DFT results

[r²SCAN+rVV10] glassy Hf0.85Si0.1Ta0.05Ox (remark: a learned potential made the glass): harmonic vibrational heat capacity per unit mass at 100 K = 0.118 J g⁻¹ K⁻¹, harmonic vibrational heat capacity per unit mass at 150 K = 0.176 J g⁻¹ K⁻¹, harmonic vibrational heat capacity per unit mass at 200 K = 0.222 J g⁻¹ K⁻¹, harmonic vibrational heat capacity per unit mass at 250 K = 0.258 J g⁻¹ K⁻¹, harmonic vibrational heat capacity per unit mass at 300 K = 0.284 J g⁻¹ K⁻¹, harmonic vibrational heat capacity per unit mass at 400 K = 0.319 J g⁻¹ K⁻¹
[DFT-r2SCAN] melt-quenched amorphous W0.68Al0.14B0.12Zr0.06 (remark: a learned potential made the glass): harmonic vibrational heat capacity per unit mass at 100 K = 0.107 J g⁻¹ K⁻¹, harmonic vibrational heat capacity per unit mass at 150 K = 0.134 J g⁻¹ K⁻¹, harmonic vibrational heat capacity per unit mass at 200 K = 0.149 J g⁻¹ K⁻¹, harmonic vibrational heat capacity per unit mass at 250 K = 0.159 J g⁻¹ K⁻¹, harmonic vibrational heat capacity per unit mass at 300 K = 0.165 J g⁻¹ K⁻¹, harmonic vibrational heat capacity per unit mass at 400 K = 0.172 J g⁻¹ K⁻¹
[r²SCAN+rVV10] glassy Sn0.56Si0.2Mg0.19Ga0.05O1.78 (remark: a learned potential made the glass): harmonic vibrational heat capacity per unit mass at 100 K = 0.179 J g⁻¹ K⁻¹, harmonic vibrational heat capacity per unit mass at 150 K = 0.275 J g⁻¹ K⁻¹, harmonic vibrational heat capacity per unit mass at 200 K = 0.352 J g⁻¹ K⁻¹, harmonic vibrational heat capacity per unit mass at 250 K = 0.412 J g⁻¹ K⁻¹, harmonic vibrational heat capacity per unit mass at 300 K = 0.457 J g⁻¹ K⁻¹, harmonic vibrational heat capacity per unit mass at 400 K = 0.518 J g⁻¹ K⁻¹
[r²SCAN+rVV10] amorphous C48H27Si25 at 2.115 g/cm³ (remark: a learned potential made the glass): harmonic vibrational heat capacity per unit mass at 500 K = 1.26 J g⁻¹ K⁻¹, harmonic vibrational heat capacity per unit mass at 600 K = 1.38 J g⁻¹ K⁻¹
[r²SCAN+rVV10] amorphous Si63Y25Al12 oxynitride with 23% N (remark: a learned potential made the glass): harmonic vibrational heat capacity per unit mass at 100 K = 0.210 J g⁻¹ K⁻¹, harmonic vibrational heat capacity per unit mass at 150 K = 0.338 J g⁻¹ K⁻¹, harmonic vibrational heat capacity per unit mass at 200 K = 0.445 J g⁻¹ K⁻¹, harmonic vibrational heat capacity per unit mass at 250 K = 0.533 J g⁻¹ K⁻¹, harmonic vibrational heat capacity per unit mass at 300 K = 0.605 J g⁻¹ K⁻¹, harmonic vibrational heat capacity per unit mass at 400 K = 0.709 J g⁻¹ K⁻¹
[r²SCAN+rVV10] glassy Ta0.6Hf0.4O2.3 (remark: a learned potential made the glass): harmonic vibrational heat capacity per unit mass at 100 K = 0.122 J g⁻¹ K⁻¹, harmonic vibrational heat capacity per unit mass at 150 K = 0.179 J g⁻¹ K⁻¹, harmonic vibrational heat capacity per unit mass at 200 K = 0.224 J g⁻¹ K⁻¹, harmonic vibrational heat capacity per unit mass at 250 K = 0.257 J g⁻¹ K⁻¹, harmonic vibrational heat capacity per unit mass at 300 K = 0.282 J g⁻¹ K⁻¹, harmonic vibrational heat capacity per unit mass at 400 K = 0.316 J g⁻¹ K⁻¹
[r²SCAN+rVV10] amorphous Si70Y30 oxynitride with 31% N (remark: a learned potential made the glass): harmonic vibrational heat capacity per unit mass at 100 K = 0.206 J g⁻¹ K⁻¹, harmonic vibrational heat capacity per unit mass at 150 K = 0.327 J g⁻¹ K⁻¹, harmonic vibrational heat capacity per unit mass at 200 K = 0.428 J g⁻¹ K⁻¹, harmonic vibrational heat capacity per unit mass at 250 K = 0.511 J g⁻¹ K⁻¹, harmonic vibrational heat capacity per unit mass at 300 K = 0.579 J g⁻¹ K⁻¹, harmonic vibrational heat capacity per unit mass at 400 K = 0.679 J g⁻¹ K⁻¹
[r²SCAN+rVV10] amorphous Sn75Zn14In11 oxide (remark: a learned potential made the glass): harmonic vibrational heat capacity per unit mass at 500 K = 0.448 J g⁻¹ K⁻¹, harmonic vibrational heat capacity per unit mass at 600 K = 0.463 J g⁻¹ K⁻¹
[DFT-r2SCAN] melt-quenched amorphous Mo0.55B0.17Ni0.17Co0.11 (remark: a learned potential made the glass): harmonic vibrational heat capacity per unit mass at 500 K = 0.333 J g⁻¹ K⁻¹, harmonic vibrational heat capacity per unit mass at 600 K = 0.338 J g⁻¹ K⁻¹
[r²SCAN+rVV10] amorphous As50Sb17Te33 (remark: a learned potential made the glass): harmonic vibrational heat capacity per unit mass at 500 K = 0.246 J g⁻¹ K⁻¹, harmonic vibrational heat capacity per unit mass at 600 K = 0.247 J g⁻¹ K⁻¹
[r²SCAN+rVV10] amorphous Ge28Sb19Se27Te26 (remark: a learned potential made the glass): harmonic vibrational heat capacity per unit mass at 100 K = 0.196 J g⁻¹ K⁻¹, harmonic vibrational heat capacity per unit mass at 150 K = 0.224 J g⁻¹ K⁻¹, harmonic vibrational heat capacity per unit mass at 200 K = 0.236 J g⁻¹ K⁻¹, harmonic vibrational heat capacity per unit mass at 250 K = 0.242 J g⁻¹ K⁻¹, harmonic vibrational heat capacity per unit mass at 300 K = 0.246 J g⁻¹ K⁻¹, harmonic vibrational heat capacity per unit mass at 400 K = 0.249 J g⁻¹ K⁻¹
[r²SCAN+rVV10] an amorphous solid of 59.2% SiO2, 40.8% CaO by moles (remark: a learned potential made the glass): harmonic vibrational heat capacity per unit mass at 100 K = 0.293 J g⁻¹ K⁻¹, harmonic vibrational heat capacity per unit mass at 150 K = 0.445 J g⁻¹ K⁻¹, harmonic vibrational heat capacity per unit mass at 200 K = 0.564 J g⁻¹ K⁻¹, harmonic vibrational heat capacity per unit mass at 250 K = 0.658 J g⁻¹ K⁻¹, harmonic vibrational heat capacity per unit mass at 300 K = 0.733 J g⁻¹ K⁻¹, harmonic vibrational heat capacity per unit mass at 400 K = 0.842 J g⁻¹ K⁻¹
[r²SCAN+rVV10] glassy In0.48Sn0.25Ga0.18Al0.09O1.63 (remark: a learned potential made the glass): harmonic vibrational heat capacity per unit mass at 100 K = 0.169 J g⁻¹ K⁻¹, harmonic vibrational heat capacity per unit mass at 150 K = 0.250 J g⁻¹ K⁻¹, harmonic vibrational heat capacity per unit mass at 200 K = 0.313 J g⁻¹ K⁻¹, harmonic vibrational heat capacity per unit mass at 250 K = 0.361 J g⁻¹ K⁻¹, harmonic vibrational heat capacity per unit mass at 300 K = 0.396 J g⁻¹ K⁻¹, harmonic vibrational heat capacity per unit mass at 400 K = 0.440 J g⁻¹ K⁻¹
[r²SCAN+rVV10] glassy CH (atomic ratio C:H = 52:48, density 1.693 g/cm³) (remark: a learned potential made the glass): harmonic vibrational heat capacity per unit mass at 100 K = 0.266 J g⁻¹ K⁻¹, harmonic vibrational heat capacity per unit mass at 150 K = 0.462 J g⁻¹ K⁻¹, harmonic vibrational heat capacity per unit mass at 200 K = 0.662 J g⁻¹ K⁻¹, harmonic vibrational heat capacity per unit mass at 250 K = 0.867 J g⁻¹ K⁻¹, harmonic vibrational heat capacity per unit mass at 300 K = 1.08 J g⁻¹ K⁻¹, harmonic vibrational heat capacity per unit mass at 400 K = 1.47 J g⁻¹ K⁻¹
[r²SCAN+rVV10] amorphous Nb36W36Ta28 oxide (remark: a learned potential made the glass; the cells have voids): harmonic vibrational heat capacity per unit mass at 100 K = 0.155 J g⁻¹ K⁻¹, harmonic vibrational heat capacity per unit mass at 150 K = 0.224 J g⁻¹ K⁻¹, harmonic vibrational heat capacity per unit mass at 200 K = 0.277 J g⁻¹ K⁻¹, harmonic vibrational heat capacity per unit mass at 250 K = 0.318 J g⁻¹ K⁻¹, harmonic vibrational heat capacity per unit mass at 300 K = 0.348 J g⁻¹ K⁻¹, harmonic vibrational heat capacity per unit mass at 400 K = 0.390 J g⁻¹ K⁻¹
[DFT-r2SCAN] melt-quenched amorphous Co0.45Fe0.35Al0.1B0.1 (remark: a learned potential made the glass): harmonic vibrational heat capacity per unit mass at 500 K = 0.479 J g⁻¹ K⁻¹, harmonic vibrational heat capacity per unit mass at 600 K = 0.486 J g⁻¹ K⁻¹
[r²SCAN+rVV10] glassy Sn0.44In0.36W0.2O2.02 (remark: a learned potential made the glass): harmonic vibrational heat capacity per unit mass at 500 K = 0.411 J g⁻¹ K⁻¹, harmonic vibrational heat capacity per unit mass at 600 K = 0.425 J g⁻¹ K⁻¹
[r²SCAN+rVV10] amorphous Ti35Si33Nb32 oxide (remark: a learned potential made the glass): harmonic vibrational heat capacity per unit mass at 500 K = 0.738 J g⁻¹ K⁻¹, harmonic vibrational heat capacity per unit mass at 600 K = 0.773 J g⁻¹ K⁻¹
[r²SCAN+rVV10] glassy La0.95Zr0.05Ox (remark: a learned potential made the glass): harmonic vibrational heat capacity per unit mass at 500 K = 0.369 J g⁻¹ K⁻¹, harmonic vibrational heat capacity per unit mass at 600 K = 0.376 J g⁻¹ K⁻¹
[DFT-r2SCAN] melt-quenched amorphous Co0.68Si0.2B0.12 (remark: a learned potential made the glass; some cells are partly ordered): harmonic vibrational heat capacity per unit mass at 100 K = 0.226 J g⁻¹ K⁻¹, harmonic vibrational heat capacity per unit mass at 150 K = 0.329 J g⁻¹ K⁻¹, harmonic vibrational heat capacity per unit mass at 200 K = 0.392 J g⁻¹ K⁻¹, harmonic vibrational heat capacity per unit mass at 250 K = 0.431 J g⁻¹ K⁻¹, harmonic vibrational heat capacity per unit mass at 300 K = 0.456 J g⁻¹ K⁻¹, harmonic vibrational heat capacity per unit mass at 400 K = 0.486 J g⁻¹ K⁻¹
[r²SCAN+rVV10] glassy Se0.65Te0.22Ge0.13 (remark: a learned potential made the glass): harmonic vibrational heat capacity per unit mass at 100 K = 0.205 J g⁻¹ K⁻¹, harmonic vibrational heat capacity per unit mass at 150 K = 0.239 J g⁻¹ K⁻¹, harmonic vibrational heat capacity per unit mass at 200 K = 0.255 J g⁻¹ K⁻¹, harmonic vibrational heat capacity per unit mass at 250 K = 0.263 J g⁻¹ K⁻¹, harmonic vibrational heat capacity per unit mass at 300 K = 0.268 J g⁻¹ K⁻¹, harmonic vibrational heat capacity per unit mass at 400 K = 0.273 J g⁻¹ K⁻¹
[r²SCAN+rVV10] glassy Si0.69P0.21Al0.1O2.05 (remark: a learned potential made the glass): harmonic vibrational heat capacity per unit mass at 100 K = 0.266 J g⁻¹ K⁻¹, harmonic vibrational heat capacity per unit mass at 150 K = 0.415 J g⁻¹ K⁻¹, harmonic vibrational heat capacity per unit mass at 200 K = 0.541 J g⁻¹ K⁻¹, harmonic vibrational heat capacity per unit mass at 250 K = 0.647 J g⁻¹ K⁻¹, harmonic vibrational heat capacity per unit mass at 300 K = 0.736 J g⁻¹ K⁻¹, harmonic vibrational heat capacity per unit mass at 400 K = 0.872 J g⁻¹ K⁻¹
[r²SCAN+rVV10] glassy tin indium zinc oxide (In/(Sn+In+Zn) = 0.21, Zn/(Sn+In+Zn) = 0.14) (remark: a learned potential made the glass): harmonic vibrational heat capacity per unit mass at 100 K = 0.163 J g⁻¹ K⁻¹, harmonic vibrational heat capacity per unit mass at 150 K = 0.241 J g⁻¹ K⁻¹, harmonic vibrational heat capacity per unit mass at 200 K = 0.301 J g⁻¹ K⁻¹, harmonic vibrational heat capacity per unit mass at 250 K = 0.347 J g⁻¹ K⁻¹, harmonic vibrational heat capacity per unit mass at 300 K = 0.380 J g⁻¹ K⁻¹, harmonic vibrational heat capacity per unit mass at 400 K = 0.421 J g⁻¹ K⁻¹
[r²SCAN+rVV10] glassy Se0.68Ge0.32 (remark: a learned potential made the glass): harmonic vibrational heat capacity per unit mass at 500 K = 0.317 J g⁻¹ K⁻¹, harmonic vibrational heat capacity per unit mass at 600 K = 0.319 J g⁻¹ K⁻¹